First-principles data

| Crystal | System | Method | Remark | Energy of the proposed path's top relative to the gas-phase reactant [eV] |
|---|---|---|---|---|
| dissociation of adsorbed Si2H6 into adsorbed SiH3SiH2 and H on N(CH3)2-precovered Mo(110) (2.7 N(CH3)2 per nm²) | supercell area of 1.12 nm² | RPBE//rev-vdW-DF2 | no saddle was found on the path; a reactant or product has no intact minimum; further bonds break past the saddle | 0.13 |